DFT results

| formula | case | functional | remark | decadic logarithm of the reactive sticking coefficient at 300 °C in the absence of blocking by the layer |
|---|---|---|---|---|
| Ru(PF3)5(ads) → Ru(PF3)4(ads) + PF3(ads) on I-covered Ru(0001), initial I coverage 2.5 atoms nm⁻² | cell cross-section 1.59 nm^2 | harmonic transition-state theory on RPBE//rev-vdW-DF2 | the layer has a lower arrangement that the search missed; the search may have missed a lower arrangement of the layer; the saddle is mainly another motion than the bond's breaking; may be too fast, as any rise to the separated fragments isn't counted; a reactant or product has no intact minimum; further bonds break past the saddle | -26.0 |
| reaction MoH2Cp2* → MoH2(cyclo[CCHCHCHCH])(Cp)* + H* on Mo(110) precovered with 11.4 H per nm² | cell cross-section 1.75 nm^2 | harmonic transition-state theory on RPBE//rev-vdW-DF2 | the barrier may be far too high, as the path may not begin at the reactant's lowest pose; may be too fast, as any rise to the separated fragments isn't counted | -1.3 |